| compound | space group | functional | result |
|---|---|---|---|
| T′-phase Sm2CuO4 | - | r²SCAN+U | largest spin moment within a sphere without 4f moments 0.56 μB |
| Pr3SbO7 | No. 63 | r²SCAN shifted to the HSE06 gap | refractive index at long wavelengths 1.98; electronic permittivity 3.92; refractive index at 589 nm 2.01; birefringence at long wavelengths 0.021; birefringence at 589 nm 0.023; Abbe number 40 |